Computed values

Cd2HgTe3, (100) film, approximately 14 Å in thickness, {11-20}-oriented in the parent hexagonal frame, selenium in place of the outermost tellurium by HSE06 -> ionization energy 5.8 eV
Zr4V3Fe3W2 (space group R-3m, rhombohedral) by r²SCAN -> density of states within about 0.4 eV of the Fermi level 1.000 states/eV per atom, spin polarisation near the Fermi level 13.04 %, largest spin moment on one atom 2.447 μB